First-principles data

PBEsol ΔSCF on r2SCAN+rVV10 geometries gives a surface N atom (bonded to 2 H and Si, and to Al of the adsorbate; donating an H bond to N; level with the adsorbate-free surface's top heavy atom; one of 2 alike) beside the adsorbed product of the step N-H* + AlMe2(OiPr) → N-AlMe(OiPr)* + CH4 on (0001) face of beta-Si3N4 bearing 6.0 NH2 and 6.0 NH species per square nanometre (coverage 0.67 × 10¹⁴ cm⁻²) (remark: its lab check passed, but had no case like this; the product may have lower forms) a core-level N 1s binding energy (from the vacuum level of the adsorbate-free surface, calibrated to one measured line) of 402.71 eV and a core-level N 1s binding-energy shift (relative to the substrate's own line) of 2.16 eV.